DFT results

| crystal | space group | theory | result |
|---|---|---|---|
| FeZr6Br14 | Cmce | r²SCAN+rVV10 | electron density of states mass 5.0 m_e; effective density of conduction states at 300 K 2.8e+20 per cm³; distance to the next conduction band 0.00 eV; hole mass 3.5 m_e; hole density of states mass 6.7 m_e; effective density of valence states at 300 K 4.3e+20 per cm³ |
| Mn3Ni4Ga | I4/mmm | r²SCAN | magnetisation 1.69 T; spin polarisation at Fermi level -12 % |
| BaAcO2Br | I4mm | HSE | calculated band gap 4.23 eV |
| K1 Pt1 Sn3 | I4mm, tetragonal | r²SCAN | absorption of a small sphere in water (400 to 700 nm) 19 μm²/μm³; absorption of a small sphere in water (700 to 1350 nm) 5.7 μm²/μm³ |
| Mn2 Pa1 S6 Tl3 | C2/m, monoclinic | r²SCAN | energy above hull 0.0 meV/atom; cohesive energy 4.16 eV/atom; density 6.66 g/cm³; formation energy with spin-orbit coupling -1.063 eV/atom |
| Ge3 Hf3 Ni2 | Cmcm, orthorhombic | r²SCAN | colour CIELAB (L*) 74; colour CIELAB (a*) 0.00; colour CIELAB (b*) 4; colour CIELAB (C*) 4 |
| NiPaF6 | Fm-3m | r²SCAN+U | site moments (Ni) 1.76 μB; site moments (Pa) 0.81 μB |
| Pt4CuZn5 | P4/mmm | r²SCAN | interband ε2 (0.5 eV) 58; interband ε2 (0.75 eV) 30; interband ε2 (1 eV) 25; interband ε2 (1.25 eV) 20; interband ε2 (1.5 eV) 16; interband ε2 (2 eV) 13 |
| Cl2 F6 Os1 Rb1 | Pmmn, orthorhombic | r²SCAN+rVV10 | electrons per atom (filled shells, Rb 4p) 6.0; band centre from the valence band top (filled shells, Rb 4p) -9.04 eV; electrons per atom (filled shells, Os 5d) 5.0; band centre from the valence band top (filled shells, Os 5d) -4.34 eV; electrons per atom (filled shells, Cl 3p) 4.8; band centre from the valence band top (filled shells, Cl 3p) -3.17 eV |
| Ag3 F4 Na1 | Pmmn, orthorhombic | r²SCAN + SOC | valence spin splitting 0.00 meV; valence spin splitting coefficient α 0.00 eV Å; conduction spin splitting 0.00 meV; conduction spin splitting coefficient α 0.00 eV Å |
| Ca2 In1 Sn2 | P4/mbm, tetragonal | r²SCAN | wavelength (dip in reflectance) 690 nm; reflectance (dip in reflectance) 49 % |
| CuAuGa2Te4 | I-4 | r²SCAN+rVV10 | electrons per atom (filled shells, Ga 4p) 1.9; electrons per atom (filled shells, Te 5s) 1.7; band centre from the valence band top (filled shells, Te 5s) -11.92 eV; electrons per atom (filled shells, Te 5p) 4.4; band centre from the valence band top (filled shells, Te 5p) -3.45 eV |